Crystal, Case, Functional, Remark, Result
gas-phase reaction CrOCl⁻ → CrO⁻ + Cl, -, ωB97M-V//ωB97X-D3(BJ), not checked against measurements; a ground state's spin is unsure, reaction energy for dissociation at 0 K 5.13 eV
Ag at a (10-12)[1-210] STGB in hcp Ru, "substituting for Ru, 5.84 solute atoms per nm²", PBEsol + Landauer transport, the same calculation in r2SCAN missed its lab check on pure metals' clean boundaries; may not be converged, "solute-induced increase in specific grain boundary resistance 0.316 fΩ m²; RA product 0.860 fΩ m²; ⟨R⟩, average electron reflection probability 59.8 %; G/A (Landauer) 0.6958 ×10¹⁵ S/m²"
InGaZnO4 quenched into the amorphous state at 3 K ps⁻¹, "Ga atom (neighbours O at 1.83, 1.86 and 1.86 Å; nearest metal Zn at 2.88 Å; 1.87 Å from the defect) with the most spin in its sphere at an O vacancy (charge +1; the missing O was bonded to 1 In, 1 Ga and 2 Zn; nearest metals Ga at 1.9 Å, Zn at 2.0 Å, Zn at 2.3 Å, In at 2.5 Å and Zn at 3.0 Å)", HSE06 on r²SCAN geometries, a learned potential made the glass; this form is never the stable one in HSE06, integrated s spin density within the atom's PAW sphere 0.073 electrons; p-electron spin moment of the atom within its PAW sphere 0.086 electrons; d-projected spin population within the atomic PAW sphere 0.015 electrons
H3PO4-mediated Ge–O bond scission in the GeO2 model cluster Ge(OH)F2-OGe(OH)3 in water, "3 further explicit waters, etchant at 1 mol/L, associative path", ωB97M-V/SMD//B3LYP-D4, this method missed its lab check; the change with temperature is unreliable, maximum Gibbs energy rise from the reactants or any on- or off-path minimum to a later transition state at 80 °C 38.1 kJ mol⁻¹; log10 of the Eyring rate constant per bond (s⁻¹) at 80 °C and 1 M etchant 7.2; maximum Gibbs energy rise from the reactants or any on- or off-path minimum to a later transition state at 160 °C 45.5 kJ mol⁻¹; log10 of the Eyring rate constant per bond (s⁻¹) at 160 °C and 1 M etchant 7.5
the gas-phase reaction [Ba(OH)2]2 → 2 Ba(OH)2, -, r²SCAN-D4//PBE0-D3(BJ), not checked against measurements, dissociation enthalpy ΔH at 298 K 203.9 kJ mol⁻¹
"methylated amorphous SiO2 (a model of SiOCH), with 2.8 Si-CH3 and 1.4 OH per nm²", "reaction OH* + MeSH → SMe* + H2O (MeSH = methanethiol), 1.45 nm² cell", r²SCAN+rVV10, not checked against measurements; one patch of a glass that a learned potential made; the slab may have a lower form, "E(adsorbed products) − E(separated reactants) 0.10 eV; overall reaction energy, separated reactants to separated products 0.44 eV; E_des of the gaseous product 0.34 eV"
a-Si3N4 with 4.3 NH2/nm² and 4.3 NH/nm², "HfCl4 adsorbed on a full inhibitor layer of CF3COOH (bound by CF3COOH + NH2* → C2O2F3* + NH3; 3.4 per nm²), less one molecule per cell,, 1.16 nm² cell", transition-state theory on optB88-vdW//r²SCAN+rVV10, not checked against measurements; one patch of a glass that a learned potential made; the slab has a lower form; with estimated vibrations, Arrhenius activation energy of molecular desorption at 250 °C 1.07 eV; log10 k_des (k_des in s⁻¹) for desorption of the intact molecule at 150 °C 5.5; log10 k_des (k_des in s⁻¹) for desorption of the intact molecule at 250 °C 7.9; log10 k_des (k_des in s⁻¹) for desorption of the intact molecule at 350 °C 9.6
As in place of one Si atom 2.7 Å below the Si-terminated hexagonal MoSi2(10-11) surface, -, rev-vdW-DF2, -, As height above the topmost atoms of the clean surface -2.65 Å; off-site displacement of As 0.08 Å; r(As–nearest Mo) 2.53 Å; r(As–nearest Si) 2.65 Å; As Bader charge -0.47 e; maximum displacement of the host atoms 0.25 Å
reaction Mo(CO)* → Mo* + CO* on Mo/N-terminated β-Mo2N(001), -, RPBE//rev-vdW-DF2, an earlier saddle may be higher, forward activation barrier from the adsorbed reactant 0.40 eV
gaseous (tert-butylimido)tris(diethylamido)niobium (Nb(NtBu)(NEt2)3), "C atom (bonded to 3 H and C; the higher in binding energy of 2 such; one of 6 alike), isolated molecule", r²SCAN ΔSCF on r²SCAN+rVV10 geometries, "its lab check passed, but lacked some of these elements", "C 1s binding energy (referenced to the vacuum level, calibrated to one measured line) 289.95 eV; ΔBE(C 1s) vs. gas-phase CH4 (reference C bonded to 4 H) -0.90 eV; initial-state part of BE(C 1s) − BE(1s of C bonded to 4 H in CH4 gas) 0.11 eV; C 1s BE shift due to final-state effects, referenced to C with 4 bonded H neighbors in CH4 vapor -1.01 eV"
"hydroxylated anatase TiO2(001), with 4.7 terminal OH per nm²", "surface O atom (bonded to Ti, and to Mo of the adsorbate; 0.3 Å above the adsorbate-free surface's top heavy atom) beside the adsorbed product of the step O-H* + MoO2Cl2 → O-MoO2Cl* + HCl, coverage 0.78 per nm²", PBEsol ΔSCF on r²SCAN+rVV10 geometries, "its lab check passed, but had no case like this; the real surface's full reconstruction is left out; the product may have lower forms", O 1s XPS binding energy referred to the vacuum level of the surface before adsorption and calibrated to a single measured peak 536.20 eV; O 1s core-level shift with respect to the substrate line 0.51 eV
the reaction N2H4* + Cl* → NH2NH* + HCl* on Mo(110) precovered with 5.3 Cl per nm², 1.12 nm² cell, optB88-vdW//rev-vdW-DF2, "the same calculation in rev-vdW-DF2 missed its lab check on clean surfaces' barriers; an adsorbed state may be short-lived; the layer rearranges into a higher form than its reference, and a lower one may exist", "E_a of the reverse step, with the products adsorbed apart as the reference 0.51 eV"
transition state in the aqueous cleavage of the Ga-N bond of GaCl2(H2O)-NH2 (a cluster model of GaN) by OH⁻, "3 further explicit waters, etchant at 1 mol/L, hydrolysis; at this point: Ga-N breaks", ωB97M-V/SMD//B3LYP-D4, -, Wiberg bond index of the Ga–N bond to the leaving group 0.12; IAO charge on the central Ga atom 1.03 e; partial charge on the leaving nitrogen from intrinsic atomic orbital analysis -0.83 e
rebonded SB steps on clean Si(001)-(2×1), "reaction Si2H6(g) → Si2H5* + H* (dissociative adsorption) at two neighbouring rebonded atoms at a step's foot (bare Si and bare Si), 4.73 nm² cell", RPBE//r²SCAN+rVV10, "not checked against measurements; other bonds change too; the steps were kept buckled, though a level form with spins is lower in some methods", adsorption energy before reaction (negative if bound) 0.05 eV
free-standing 2H-MoSe2 monolayer with Sn at the Mo site, -, HSE06, "such sites, shapes and spins missed their lab check", "net atomic charge of Sn from Bader analysis, charge state -1 1.38 e; M_tot (spin only, q = -2) 0.0 μB; separation between the Sn atom and its closest neighbour, Se, for q = -2 2.64 Å; net atomic charge of Sn from Bader analysis, charge state -2 1.41 e"
BPSG dielectric containing three boron and two phosphorus atoms per 14 silicon atoms (represented by Si28B6P4O75), "one HF molecule, at one cell's bottleneck, in a ring of 5 Si, 1 B, 1 P and 7 O atoms, centred 2.23 Å from the nearest atom of the undisturbed glass, closest contact H to O 1.66 Å, at the transition state", r²SCAN+rVV10, "the glass is a bond-switching model; for the intact gas, which may also react with the glass", harmonic wavenumber ν̃ of the highest-frequency guest mode in a rigid glass matrix 3530 cm⁻¹; harmonic vibrational frequency of the guest's 2nd highest mode with the glass atoms frozen 790 cm⁻¹; rigid-host harmonic frequency ω of guest mode 3 (in descending order of frequency) 620 cm⁻¹; 4th highest harmonic frequency of the guest (host atoms fixed) 260 cm⁻¹; 5th highest harmonic frequency of the guest (host atoms fixed) 200 cm⁻¹